First-principles data

Within r2SCAN, Ac2GaSi (space group P2_1/m, monoclinic) is found to have a saturation magnetic polarisation J_s of 0.001 T and a Fermi-level spin polarization of 7 %.
Within r²SCAN+rVV10 shifted to the HSE06 gap, C11H7ClFN3O (space group Cc) is found to have a static refractive index n(0) of 1.84, a high-frequency relative permittivity of 3.37, a RI at 589 nm of 1.91, an optical birefringence (λ → ∞) of 0.358, a 589 nm birefringence of 0.407 and a constringence of 13.
Nd2O6W (space group P2_12_12_1, orthorhombic) was studied in HSE06 (remark: 4f levels left out), where its calculated electronic band gap equals 4.9 eV.
Br5NbRb2S (space group I4mm, tetragonal) was studied in r²SCAN+rVV10, where its electron effective mass equals 1.50 mₑ.
C14H10O2N2Cl2 (space group P-1, triclinic) was studied in r²SCAN+rVV10, where its effective mass of electrons at an angle of 15° to [01−1] equals 0.54 mₑ, its effective mass of electrons at an angle of 22° to [011] equals 4.3 mₑ and its CB effective mass m_e* at 11° from the a* direction equals 12 mₑ.
Within r2SCAN, CCa2CoZn (space group P4/mmm, tetragonal) is found to have a formation energy from the elements of -0.1 eV atom⁻¹.
Within r2SCAN, As3Au4Ba (space group P4/mmm, tetragonal) is found to have a Ba 5p electron count per atom (filled states) of 6.0, a DOS-weighted average of E − E_F over occupied Ba 5p states of -13.74 eV, an Au 5d electron count per atom (filled states) of 9.7, a DOS-weighted average of E − E_F over occupied Au 5d states of -4.56 eV, an As 4s electron count per atom (filled states) of 1.8 and a DOS-weighted average of E − E_F over occupied As 4s states of -11.33 eV.
Ba7CuAu4 (space group Cm) was studied in r2SCAN, where its shortest Ba–Cu distance equals 3.23 angstrom and its shortest Ba–Au distance equals 3.26 angstrom.
Zn5Ga12Al2 (space group C2/m) was studied in HSE06, where its calculated electronic band gap equals 0.0 eV.
GaSc2Si2 (space group P4/mbm, tetragonal) was studied in r2SCAN, where its C_abs/V of a small sphere in water (400–700 nm) equals 10 μm²/μm³ and its C_abs/V of a small sphere in water (700–1350 nm) equals 4.9 μm²/μm³.
Cu5Mg4O18Te3 (space group C2/c, monoclinic) was studied in r²SCAN+U, where its average Bader charge of Cu equals 1.25 e, its average Bader charge of Mg equals 1.76 e, its average Bader charge of Te equals 3.43 e and its average Bader charge of O equals -1.31 e.
AgSc5 (space group Cm, monoclinic) was studied in r2SCAN, where its atomic volume equals 23 Å³ per atom.